{"compound": "cubic CaO", "space_group": "Fm-3m", "system": "under (111)[11-2] shear, all other stress components relaxed", "method": "DFT (r2SCAN)", "stiffness of the softest long-wavelength acoustic mode at a shear strain of 14% [GPa]": 45.3, "stiffness of the softest long-wavelength acoustic mode at a shear strain of 17.5% [GPa]": 35.1}
{"compound": "cubic BeTe", "space_group": "F-43m", "system": "under (111)[11-2] shear, all other stress components relaxed", "method": "DFT (r2SCAN)", "stiffness of the softest long-wavelength acoustic mode at a shear strain of 38.5% [GPa]": 5.8}
{"compound": "rhombohedral GeTe", "space_group": "R3m", "system": "polar rhombohedral phase, uniaxial tensile stress along [10-1-1], lateral stresses relaxed", "method": "DFT (r2SCAN)", "effective elastic modulus of the slowest sound wave at tensile strain ε = 8.8% [GPa]": 1.0}
{"compound": "cubic CoAl", "space_group": "Pm-3m", "system": "stretched equally in all directions within (111), thickness unconstrained", "method": "DFT (r2SCAN)", "remark": "run without spin, though a magnetic state lies lower at the highest stress", "lowest Christoffel eigenvalue ρv² over all propagation directions (16% biaxial strain) [GPa]": 15.2}